formula & space group & functional & result \\
\hline
monoclinic PdPtS$_4$ & #12 & r2SCAN+rVV10 shifted to the HSE06 gap & refractive index n (λ → ∞) 3.67; clamped-ion dielectric permittivity ε(∞) 13.5; refractive index at 589 nm 4.92; optical birefringence (λ → ∞) 0.652; birefringence Δn at 589 nm 2.020; direct absorption onset at α = 1 μm⁻¹ 1.56 eV \\
trigonal LiCeSnBr$_6$ & #163 & r2SCAN+U shifted to the HSE06 gap & refractive index n (λ → ∞) 1.94; clamped-ion dielectric permittivity ε(∞) 3.75; refractive index at 589 nm 1.99; optical birefringence (λ → ∞) 0.014; birefringence Δn at 589 nm 0.013; Abbe's number 23 \\
rhombohedral K$_3$Cu$_3$As$_2$ & #166 & r2SCAN shifted to the HSE06 gap & refractive index n (λ → ∞) 2.64; clamped-ion dielectric permittivity ε(∞) 6.97; refractive index at 589 nm 3.34; optical birefringence (λ → ∞) 0.183; birefringence Δn at 589 nm 0.766; direct absorption onset at α = 1 μm⁻¹ 2.06 eV \\
orthorhombic YAsTe & #62 & r2SCAN+rVV10 shifted to the HSE06 gap & refractive index n (λ → ∞) 4.14; clamped-ion dielectric permittivity ε(∞) 17.2; refractive index at 589 nm 4.43; optical birefringence (λ → ∞) 0.605; birefringence Δn at 589 nm 1.107; direct absorption onset at α = 1 μm⁻¹ 0.63 eV \\
triclinic Mn$_3$F$_{10}$ & #2 & r2SCAN+U shifted to the HSE06 gap & refractive index n (λ → ∞) 1.68; clamped-ion dielectric permittivity ε(∞) 2.81; refractive index at 589 nm 1.82; optical birefringence (λ → ∞) 0.208; birefringence Δn at 589 nm 0.458; direct absorption onset at α = 1 μm⁻¹ 1.96 eV \\
monoclinic Pb$_2$CdO$_2$I$_2$ & #12 & r2SCAN shifted to the HSE06 gap+SOC & refractive index n (λ → ∞) 2.43; clamped-ion dielectric permittivity ε(∞) 5.92; refractive index at 589 nm 2.60; optical birefringence (λ → ∞) 0.168; birefringence Δn at 589 nm 0.235; Abbe's number 10 \\
monoclinic K$_3$CePu$_2$Se$_6$ & #12 & r2SCAN+rVV10 shifted to the HSE06 gap & refractive index n (λ → ∞) 2.17; clamped-ion dielectric permittivity ε(∞) 4.71; refractive index at 589 nm 2.28; optical birefringence (λ → ∞) 0.194; birefringence Δn at 589 nm 0.284; direct absorption onset at α = 1 μm⁻¹ 2.29 eV \\
PbFeGe3O7(OH)2·H2O & P21/m & r2SCAN+U shifted to the HSE06 gap & refractive index n (λ → ∞) 1.88; clamped-ion dielectric permittivity ε(∞) 3.53; refractive index at 589 nm 1.92; optical birefringence (λ → ∞) 0.027; birefringence Δn at 589 nm 0.034; Abbe's number 32 \\